[r2SCAN+rVV10] Ge(100)-p(2×2) (clean, buckled dimers), Hf atom (bonded to 3 N and 5 C, and to Ge of the surface) of intact adsorbed HfCp(NMe2)3, coverage 0.78 per nm² (remark: partly dissociated, with a bond stretched by over 18%): shortest bond length Hf-N = 2.08 Å, longest bond length Hf-N = 2.42 Å, shortest bond length Hf-C = 2.46 Å, longest bond length Hf-C = 2.59 Å, bond length Hf-Ge (to the surface) = 2.92 Å, height above the adsorbate-free surface's top heavy atom = 2.2 Å
[RPBE//r2SCAN+rVV10] Si(111) terminated with one Cl per outermost Si atom, etch step (*Si)2SiCl2 + Cl(g) → (*Si)SiCl3 + *Si• (Cl• breaking the Si-Si back bond; once the site has reacted with 1 Cl2), 1.15 nm² cell (remark: not checked against measurements; an adsorbed atom starts beneath the surface; includes the strain of a crowded layer; its electronic state is in doubt; other bonds change too; without the halogen atom's spin-orbit coupling): reaction energy (from the separated reactants to the product) = -2.24 eV
[ωB97X-D3(BJ)] the transition state of the gas-phase protolysis AlH(CH3)2 + (CH3)2NNH2 → AlH(CH3N(CH3)NH)(CH3) + CH4, singlet path: H-C distance (forming bond) = 1.42 Å, H-C Mayer bond order (forming bond) = 0.45
[r2SCAN] CaO [Fm-3m], in tension along [110], other stresses relaxed: transverse strain (along [001], at 15% tensile strain) = -3.5 %
[r2SCAN] interstitial Au in amorphous La₂O₃, charge 0, mean over cells' lowest sites (remark: a learned potential made the glass; charge or spin leaves the guest in some cells): Bader charge of Au = -0.22 e, net spin moment = 1 μB
[r2SCAN] β-Si₃N₄ [P6₃/m], P_Si–P_Si pair, net spin 0 μB at charge 0 and 1 μB at charge -1 (remark: it has rearranged away from the named sites; one charge is never the lowest (negative U); such values missed their lab check): relaxation energy (charge 0, from the geometry of charge -1) = 1.98 eV, Huang Rhys factor (charge 0, from the geometry of charge -1) = 28, effective phonon energy (charge 0, along the 0/-1 configuration coordinate) = 67 meV, effective phonon energy (charge -1, along the 0/-1 configuration coordinate) = 37 meV, emission width at 0 K (hole capture at charge -1) = 0.64 eV
[HSE06] AlN, Ti_Al–Si_Al pair, charge -1, spin 3/2, about C1 symmetry, nucleus: Si with 4 N at 1.68 to 1.79 Å, part of the defect, 3.21 Å from the atom with the most spin (remark: the isotropic part lacks core polarization): isotropic ²⁹Si hyperfine coupling a = -30.8 MHz, axial ²⁹Si hyperfine coupling b (A∥ = a + 2b) = -0.79 MHz
[harmonic transition-state theory on RPBE//rev-vdW-DF2] H atom transfer from adsorbed C₂H₅ to the Si-terminated Mo₅Si₃(110) surface, leaving C₂H₄*: log10 of the forward rate constant in s⁻¹ (200 °C) = -0.8, log10 of the forward rate constant in s⁻¹ (300 °C) = 1.5, log10 of the forward rate constant in s⁻¹ (400 °C) = 3.1, log10 of the backward rate constant in s⁻¹ (300 °C, per site at unit coverages) = -1.0
[harmonic transition-state theory on optB88-vdW//rev-vdW-DF2] dissociation of adsorbed BH₃ into adsorbed BH₂ and H on O-precovered Ru(0001) (11.8 O atoms per nm²), 1.02 nm² cell (remark: the same calculation in rev-vdW-DF2 missed its lab check on clean surfaces' barriers; any barrier to entering the layer is left out): log10 of the reaction probability per collision from the gas (300 °C, if the layer doesn't block it) = 0.0
[HSE06 ΔSCF on r2SCAN+rVV10 geometries] clean (111)-oriented Cu₂O surface, C atom (in C4H10Al; bonded to 2 H, C and Al; one of 2 alike) of reacted AlEt3 (split into C4H10Al (on Cu and O) and C2H5O (with O from the slab, with no bond to the surface)), coverage 0.81 per nm² (remark: not checked against measurements; another termination may be more stable; the surface is metastable, as it has a lower form; other products may be lower): core-level C 1s binding-energy shift (relative to C bonded to 2 H, C and Al in gaseous AlEt3) = -0.24 eV
[r2SCAN+rVV10] α-cristobalite SiO2(101) with 4.9 single silanols per nm², band of the O-C stretch of CH3 bonded to O (mixed with the Hf-O stretch of O bonded to C and Hf; the higher in wavenumber of 2 such; one mode per cell) at the reacting site after the step O-Hf(OMe)3* + H2O → O-Hf(OH)(OMe)2* + MeOH (earlier: Hf(OMe)4 monomer binds at O-H and loses OMe as MeOH), 1.6 nm² cell (remark: such values missed their lab check in r2SCAN+rVV10; the product may have lower forms): harmonic wavenumber = 1209 cm-1, harmonic wavenumber with D in place of H = 1205 cm-1
[r2SCAN+rVV10] fluorinated anatase TiO₂ (101) surface, F coverage 5.2 nm⁻² terminal and 5.2 nm⁻² bridging, etch step *TiF + *O + HF(g) + HF(g) → *TiF-F + *O-H + HF(g), where F is shared with Ti (HF splitting its H-F bond over TiF and O, with a second HF as the proton's relay), at a site with one Ti that starts bonded to O at 1.86, O at 1.93, O at 1.93, O at 1.96, O at 2.00 and F at 1.98 Å, 1.16 nm² cell (remark: not checked against measurements): co-adsorption energy of both molecules before reaction (negative if bound) = -0.73 eV, reaction energy (from the separated reactants to the separated products) = 0.39 eV, reaction energy (from the separated reactants to the adsorbed products, before desorption) = -0.02 eV, desorption energy of the gaseous product = 0.42 eV